Simulation summary

[r²SCAN+rVV10] orthorhombic Sb2Se3 (Pnma): density = 5.74 g/cm³, energy above competing phases = -51 meV/atom, cohesive energy = 3.03 eV/atom; vs lab value: density 5.84 g/cm³ (orthorhombic), cohesive energy 2.82 eV per atom (heats of formation)
[r²SCAN+rVV10] TlBi3Te2I6 (R-3m), (01-15) surface: surface energy = 0.21 J/m2
[HSEsol] CuNiO2 (I41/amd): computed least direct gap = 3.50 eV, density = 6.95 g/cm³, energy above competing phases = 20 meV/atom
[r²SCAN+rVV10] Ba3LaZr2Ti2N8 (P4mm): width of the clear window above the lowest plasmon = 0.05 eV, width of the hyperbolic range of photon energy = 0.14 eV, chroma C* = 6, lightness L* = 56, redness a* = -3, yellowness b* = -5
[r2SCAN meta-GGA] Y2TcRuBeB3 (Pc): bulk modulus = 175 GPa
[r²SCAN+U] Cu3GeTa2NbO11 (C2/c): energy of formation = -2.27 eV/atom
[PBEsol, with the gap widened to HSE06's] As4S5 (P21/m): electronic permittivity with the gap widened to HSE06's = 5.7, static permittivity with the gap widened to HSE06's = 7.1
[r²SCAN, for one domain at 0 K] CsNbWO6 (Cc): size of the longitudinal piezoelectric coefficient d along c = 39.4 pC/N
[r2SCAN meta-GGA] MgZnSb4 (F222): net moment = 0.00 μB/atom
[r2SCAN meta-GGA] RbTlZnSiTe4(001) surface (C2/c): ionization energy = 4.58 eV
[r²SCANh] Cu2SiSe3 (Cc): volume = 20.7 Å³/atom
[HSE06 hybrid DFT] Hf2SnO6 (Pbcn): volume = 12.1 Å³/atom
[r2SCAN meta-GGA] Sr4HgAl6O14 (I-42m): energy of formation = -3.02 eV/atom
[G0W0@r²SCAN (with r²SCAN's spin-orbit coupling added)] YBiO3 (R-3): computed least direct gap by G0W0 with spin-orbit coupling = 5.40 eV, computed excess of the least direct gap over the band gap by G0W0 with spin-orbit coupling = 0.39 eV
[G0W0@r²SCAN] LiAuGa2 (Fm-3m): lifetime of electrons at 2 eV by G0W0 = 10.1 fs, inelastic mean free path of electrons at 2 eV by G0W0 = 10.9 nm, inelastic mean free path of electrons at 5 eV by G0W0 = 3.2 nm, lifetime of holes at 2 eV by G0W0 = 12.1 fs, inelastic mean free path of holes at 2 eV by G0W0 = 13.1 nm
[HSE06 hybrid DFT] NaLa2BiTeSe (P-3m1): computed band gap = 0.69 eV